DFT results

DFT (r2SCAN) run on hexagonal BaZnGe (space group P63/mmc, No. 194) finished: interband ε2 (0.5 eV) = 12, interband ε2 (0.75 eV) = 8.9, interband ε2 (1 eV) = 6.2, interband ε2 (1.25 eV) = 17, interband ε2 (1.5 eV) = 22, interband ε2 (2 eV) = 14
r2SCAN+rVV10 run on rhombohedral KSeH (space group R3m, No. 160) finished: volume = 25 Å³ per atom
DFT (r2SCAN) run on orthorhombic Cu14ZnGe (space group Amm2, No. 38) finished: resistivity times mean free path along worst axis = 10.6 ×10⁻¹⁶ Ω m²
r2SCAN+U+rVV10 run on monoclinic SrCa2MnCl8 (space group P2/m, No. 10) finished: volume = 27 Å³ per atom
DFT (r2SCAN) run on monoclinic Li5NbO5 (space group C2/m, No. 12) finished: electron effective mass = 1.20 electron masses
DFT (r2SCAN) run on cubic Ba3Pd4In4 (space group I-43m, No. 217) finished: quadrupole coupling size (Pd) = 43.0 MHz, highest NQR line (Pd) = 12.9 MHz, field gradient Vzz (In) = -16.0 ×10²¹ V/m², field gradient's asymmetry (In) = 0.00, quadrupole coupling size (In) = 298 MHz, highest NQR line (In) = 49.7 MHz
DFT (r2SCAN) run on tetragonal YFe4Sn6 (space group I-42m, No. 121) finished: nearest neighbours (Fe–Fe) = 2.41 Å, nearest neighbours (Fe–Sn) = 2.60 Å, nearest neighbours (Y–Sn) = 3.25 Å
r2SCAN+rVV10 run on triclinic C24H38N4NiO4P2S4 (space group P-1, No. 2) finished: electron mass (at 2° from [11−1]) = 3.1 m_e, electron mass (at 24° from [1−10]) = 45 m_e
r2SCAN+rVV10 run on C16H18ClN3O2 (space group P-1) finished: formation energy = -0.2 eV per atom
DFT (r2SCAN) run on cubic Y12Ni6Zn (space group Im-3, No. 204) finished: bulk modulus = 56 GPa
DFT (r2SCAN) run on Ba5AuN (space group C2/c) finished: electrons per atom (filled shells, Ba 5p) = 6.0, band centre from the Fermi level (filled shells, Ba 5p) = -14.36 eV, electrons per atom (filled shells, Au 5d) = 9.9, band centre from the Fermi level (filled shells, Au 5d) = -4.76 eV, electrons per atom (filled shells, N 2p) = 4.7, band centre from the Fermi level (filled shells, N 2p) = -2.02 eV
DFT (r2SCAN) run on tetragonal TiTaMn2Ir2Al2 (space group P-4m2, No. 115) finished: electrons per atom (filled shells, Ir 5d) = 8.0, band centre from the Fermi level (filled shells, Ir 5d) = -3.98 eV, electrons per atom (filled shells, Al 3p) = 2.5, band centre from the Fermi level (filled shells, Al 3p) = -3.94 eV
r2SCAN shifted to the HSE06 gap run on monoclinic Na2CeAg2S4 (space group C2/m, No. 12) finished: refractive index at 589 nm (nearly perpendicular to the ab plane) = 2.52, refractive index at 589 nm (along b) = 2.80, refractive index at 589 nm (at 5° from a) = 3.24
r2SCAN+rVV10 run on rhombohedral TlBa2InI6 (space group R3, No. 146) finished: computed least direct gap with spin-orbit coupling = 2.89 eV
hybrid DFT (HSE06) run on orthorhombic Na2NiPdF8 (space group Cmmm, No. 65) finished: sizes of the largest moments within atomic spheres (Ni) = 1.72 μB
r2SCAN+U+rVV10 run on triclinic TlMo2O2Cl7 (space group P-1, No. 2) finished: nearest neighbours (Mo–O) = 1.64 Å, nearest neighbours (Mo–Cl) = 2.32 Å, nearest neighbours (Tl–Cl) = 3.20 Å